Calculated properties

GGA-PBEsol run on cubic intermetallic Li2IrGa [F-43m], relaxed using the r2SCAN functional finished: ρ₀ × λ, isotropic constant electron mean free path = 10.2 ×10⁻¹⁶ Ω m²
r2SCAN + SOC run on tetragonal BaAl2Ge2 (barium aluminum germanide) [I4/mmm], relaxed using the r2SCAN functional finished: resistivity–mean free path product for transport along a, constant-λ approximation = 56.2 ×10⁻¹⁶ Ω m², ρ₀λ product along c (constant mean free path approximation) = 58.8 ×10⁻¹⁶ Ω m², constant-mean-free-path ρλ (harmonic mean over the three principal axes) = 57.1 ×10⁻¹⁶ Ω m²
r2SCAN meta-GGA run on orthorhombic YRhGe (yttrium rhodium germanide) [Pnma], DFT-r2SCAN optimised structure, b0 < a0 < c0 finished: resistivity–mean free path product for transport along a, constant-λ approximation = 29.6 ×10⁻¹⁶ Ω m², (ρ₀λ)_b, constant mean free path = 16.8 ×10⁻¹⁶ Ω m², ρ₀λ product along c (constant mean free path approximation) = 26.4 ×10⁻¹⁶ Ω m², constant-mean-free-path ρλ (harmonic mean over the three principal axes) = 22.9 ×10⁻¹⁶ Ω m²
LAK run on CaIr3Si7 [R-3c], r2SCAN structure finished: resistivity–mean free path product for transport along a, constant-λ approximation = 26.8 ×10⁻¹⁶ Ω m², ρ₀λ product along c (constant mean free path approximation) = 49.3 ×10⁻¹⁶ Ω m², constant-mean-free-path ρλ (harmonic mean over the three principal axes) = 31.6 ×10⁻¹⁶ Ω m²
TASK run on half-Heusler MgPdSb [F-43m] (remark: not checked against measurements) finished: ρ₀ × λ, isotropic constant electron mean free path = 11.5 ×10⁻¹⁶ Ω m²
r2SCAN meta-GGA run on hexagonal intermetallic CsK2 [P63/mmc], relaxed using the r2SCAN functional finished: resistivity–mean free path product for transport along a, constant-λ approximation = 38.1 ×10⁻¹⁶ Ω m², ρ₀λ product along c (constant mean free path approximation) = 34.8 ×10⁻¹⁶ Ω m², constant-mean-free-path ρλ (harmonic mean over the three principal axes) = 36.9 ×10⁻¹⁶ Ω m²
r2SCAN meta-GGA run on monoclinic Ge2N2Sr3 [P21/m], DFT-r2SCAN optimised structure, b0 < a0 < c0 finished: constant-mean-free-path ρλ (harmonic mean over the three principal axes) = 50.9 ×10⁻¹⁶ Ω m²
r2SCAN + SOC run on hexagonal intermetallic Zr5Sn3 [P63/mcm], relaxed using the r2SCAN functional finished: resistivity–mean free path product for transport along a, constant-λ approximation = 37.1 ×10⁻¹⁶ Ω m², ρ₀λ product along c (constant mean free path approximation) = 20.5 ×10⁻¹⁶ Ω m², constant-mean-free-path ρλ (harmonic mean over the three principal axes) = 29.2 ×10⁻¹⁶ Ω m²
r2SCAN meta-GGA run on orthorhombic Ca7Tl3N2 (calcium thallium nitride) [Cmmm], DFT-r2SCAN optimised structure, c0 < a0 < b0 finished: resistivity–mean free path product for transport along a, constant-λ approximation = 26.3 ×10⁻¹⁶ Ω m², (ρ₀λ)_b, constant mean free path = 52.1 ×10⁻¹⁶ Ω m², ρ₀λ product along c (constant mean free path approximation) = 13.8 ×10⁻¹⁶ Ω m², constant-mean-free-path ρλ (harmonic mean over the three principal axes) = 23.1 ×10⁻¹⁶ Ω m²
r2SCAN + SOC run on orthorhombic NbNiP2 (niobium nickel phosphide) [Pnma], DFT-r2SCAN optimised structure, b0 < a0 < c0 finished: resistivity–mean free path product for transport along a, constant-λ approximation = 22.4 ×10⁻¹⁶ Ω m², (ρ₀λ)_b, constant mean free path = 25.9 ×10⁻¹⁶ Ω m², ρ₀λ product along c (constant mean free path approximation) = 32.1 ×10⁻¹⁶ Ω m², constant-mean-free-path ρλ (harmonic mean over the three principal axes) = 26.2 ×10⁻¹⁶ Ω m²
LAK run on cubic intermetallic La3Pt3Bi4 [I-43d], relaxed using the r2SCAN functional (remark: without dispersion, so weakly bound layers or chains may lie too far apart) finished: ρ₀ × λ, isotropic constant electron mean free path = 40.3 ×10⁻¹⁶ Ω m²
HSE06 hybrid DFT run on tetragonal SrNi2Ge2 (strontium nickel germanide) [I4/mmm], relaxed using the r2SCAN functional finished: resistivity–mean free path product for transport along a, constant-λ approximation = 9.30 ×10⁻¹⁶ Ω m², ρ₀λ product along c (constant mean free path approximation) = 14.3 ×10⁻¹⁶ Ω m², constant-mean-free-path ρλ (harmonic mean over the three principal axes) = 10.5 ×10⁻¹⁶ Ω m²
RPBE run on cubic intermetallic Cu2HfIn [Fm-3m] (remark: not checked against measurements) finished: ρ₀ × λ, isotropic constant electron mean free path = 12.8 ×10⁻¹⁶ Ω m²
GGA-PBEsol run on orthorhombic intermetallic ZrAu4 [Pnma], DFT-r2SCAN optimised structure, b0 < a0 < c0 finished: resistivity–mean free path product for transport along a, constant-λ approximation = 23.5 ×10⁻¹⁶ Ω m², (ρ₀λ)_b, constant mean free path = 16.2 ×10⁻¹⁶ Ω m², ρ₀λ product along c (constant mean free path approximation) = 26.3 ×10⁻¹⁶ Ω m², constant-mean-free-path ρλ (harmonic mean over the three principal axes) = 21.1 ×10⁻¹⁶ Ω m²
r2SCAN meta-GGA run on LiSr2Ge3 [Fmmm], r2SCAN structure, axes a < b < c finished: resistivity–mean free path product for transport along a, constant-λ approximation = 59.3 ×10⁻¹⁶ Ω m², (ρ₀λ)_b, constant mean free path = 161 ×10⁻¹⁶ Ω m², ρ₀λ product along c (constant mean free path approximation) = 100 ×10⁻¹⁶ Ω m², constant-mean-free-path ρλ (harmonic mean over the three principal axes) = 90.7 ×10⁻¹⁶ Ω m²
r2SCAN meta-GGA run on monoclinic intermetallic Y5Ru2 [C2/c], r2SCAN-relaxed structure, b < c < a finished: constant-mean-free-path ρλ (harmonic mean over the three principal axes) = 32.5 ×10⁻¹⁶ Ω m²
HSE06 hybrid DFT run on CsCl-type AgLi (remark: not checked against measurements) finished: ρ₀ × λ, isotropic constant electron mean free path = 9.59 ×10⁻¹⁶ Ω m²
LAK run on tetragonal Pt5SnP (platinum tin phosphide) [P4/mmm], relaxed using the r2SCAN functional (remark: the lattice has imaginary phonons at 295 K in one or more functionals) finished: resistivity–mean free path product for transport along a, constant-λ approximation = 19.6 ×10⁻¹⁶ Ω m², ρ₀λ product along c (constant mean free path approximation) = 12.7 ×10⁻¹⁶ Ω m², constant-mean-free-path ρλ (harmonic mean over the three principal axes) = 16.6 ×10⁻¹⁶ Ω m²
GGA-PBEsol run on orthorhombic HfAs2 (hafnium arsenide) [Pnma], DFT-r2SCAN optimised structure, b0 < a0 < c0 finished: resistivity–mean free path product for transport along a, constant-λ approximation = 61.2 ×10⁻¹⁶ Ω m², (ρ₀λ)_b, constant mean free path = 121 ×10⁻¹⁶ Ω m², ρ₀λ product along c (constant mean free path approximation) = 161 ×10⁻¹⁶ Ω m², constant-mean-free-path ρλ (harmonic mean over the three principal axes) = 97.5 ×10⁻¹⁶ Ω m²
LAK run on tetragonal HfSb2 (hafnium antimonide) [P4/nmm], relaxed using the r2SCAN functional finished: resistivity–mean free path product for transport along a, constant-λ approximation = 14.6 ×10⁻¹⁶ Ω m², ρ₀λ product along c (constant mean free path approximation) = 53.4 ×10⁻¹⁶ Ω m², constant-mean-free-path ρλ (harmonic mean over the three principal axes) = 19.3 ×10⁻¹⁶ Ω m²
r2SCAN meta-GGA run on NiAs-type ScTe, relaxed using the r2SCAN functional (remark: without dispersion, so weakly bound layers or chains may lie too far apart) finished: resistivity–mean free path product for transport along a, constant-λ approximation = 28.0 ×10⁻¹⁶ Ω m², ρ₀λ product along c (constant mean free path approximation) = 12.6 ×10⁻¹⁶ Ω m², constant-mean-free-path ρλ (harmonic mean over the three principal axes) = 19.9 ×10⁻¹⁶ Ω m²
HSE06 hybrid DFT run on hexagonal AsSb3Zr5 [P63/mcm], relaxed using the r2SCAN functional finished: resistivity–mean free path product for transport along a, constant-λ approximation = 21.3 ×10⁻¹⁶ Ω m², ρ₀λ product along c (constant mean free path approximation) = 13.9 ×10⁻¹⁶ Ω m², constant-mean-free-path ρλ (harmonic mean over the three principal axes) = 18.1 ×10⁻¹⁶ Ω m²
GGA-PBEsol run on tetragonal intermetallic La7Ni16 [I-42m], relaxed using the r2SCAN functional finished: resistivity–mean free path product for transport along a, constant-λ approximation = 33.2 ×10⁻¹⁶ Ω m², ρ₀λ product along c (constant mean free path approximation) = 31.7 ×10⁻¹⁶ Ω m², constant-mean-free-path ρλ (harmonic mean over the three principal axes) = 32.7 ×10⁻¹⁶ Ω m²
GGA-PBEsol run on ScIr3Si7 [R-3c], r2SCAN structure (remark: its Fermi surface is small, so slight doping could change this greatly) finished: resistivity–mean free path product for transport along a, constant-λ approximation = 188 ×10⁻¹⁶ Ω m², ρ₀λ product along c (constant mean free path approximation) = 284 ×10⁻¹⁶ Ω m², constant-mean-free-path ρλ (harmonic mean over the three principal axes) = 212 ×10⁻¹⁶ Ω m²